DFT results

[GGA-PBEsol] single Al adatom at an A-type step on Al(111) with 50% Mn in the edge row, at every other site (remark: the adatom is partly embedded, or the surface buckles under it; the added element's arrangement is assumed): dNN(Mn) at the step foot = 2.41 Å, atoms-in-molecules (Bader) charge at the step foot = 0.29 e, absolute value of the Hirshfeld magnetic moment at the step's foot = 0.02 μ_B
[GGA-PBEsol] single Ru adatom on the Cu(111) surface alloy with 25 at.% Mn in the outermost layer (remark: functionals disagree on its spin; the added element's arrangement is assumed): shortest distance to an Mn atom at the most stable adsorption site = 2.02 Å, vertical distance above the outermost atom of the clean surface, at the minimum-energy site = 1.53 Å, Bader charge in the most favourable adsorption site = -0.14 e, magnitude of the Hirshfeld atomic spin population N↑ − N↓ of the adatom at the minimum-energy site = 0.31 μ_B